Computed values

Crystal & Space group & Case & Theory & Remark & Result \\
\hline
theta-Al2O3 & C2/m & vacancy of O next to a vacancy of O, charge -1, spin 1/2, on the O site with 3 Al at a mean 1.83 Å and the O site with 3 Al at a mean 1.79 Å, about C1 symmetry, nucleus: O with 4 Al at 1.84 to 2.00 Å, 4.42 Å from the atom with the most spin & hybrid DFT (HSE06) & - & ¹⁷O Fermi contact term -42.8 MHz; axial component of the ¹⁷O hyperfine tensor, (A∥ − A_iso)/2 -3.35 MHz; ¹⁷O NQCC -0.55 MHz; EFG asymmetry (Vxx − Vyy)/Vzz 0.19; site spin magnetisation (Voronoi-cell integration) 0.028 electrons; atomic s spin population ρs (PAW sphere) 0.005 electrons \\
baddeleyite (ZrO2) & - & pair made of zirconium-site niobium and the oxygen self-interstitial, charge -2, spin 1/2, about C1 symmetry, nucleus: O with 2 Zr at 2.03 to 2.13 Å and 1 Nb at 2.06 Å, 2.06 Å from the atom with the most spin & hybrid DFT (HSE06) & - & ¹⁷O Fermi contact term 3.06 MHz; axial component of the ¹⁷O hyperfine tensor, (A∥ − A_iso)/2 -4.18 MHz; ¹⁷O NQCC -1.73 MHz; EFG asymmetry (Vxx − Vyy)/Vzz 0.78; site spin magnetisation (Voronoi-cell integration) 0.037 electrons; net p-electron spin within the atom's projector augmented-wave sphere 0.008 electrons \\
monoclinic HfO2 & P21/c & Si on Hf's site next to Sn on Hf's site, charge -1, spin 1/2, about C1 symmetry, nucleus: O with 3 Hf at 2.14 to 2.27 Å and 1 Sn at 2.33 Å, 2.33 Å from the atom with the most spin & r2SCAN on HSE06 geometries & this charge is never the stable one; in a test radical the isotropic part was over 25% off the all-electron value & ¹⁷O Fermi contact term -74.2 MHz; axial component of the ¹⁷O hyperfine tensor, (A∥ − A_iso)/2 -13.6 MHz \\